With G0W0 from r²SCAN, we obtain for CuMnO2 (C2/m) a G0W0/r2SCAN lowest spin-allowed direct bandgap of 1.77 eV, a spin splitting of the conduction band edge (r2SCAN+G0W0) of 0.00 eV, a QP gap Eg from r2SCAN-based G0W0 of 1.57 eV and an exchange splitting of the valence band maximum from G₀W₀ on top of r²SCAN of 0.00 eV.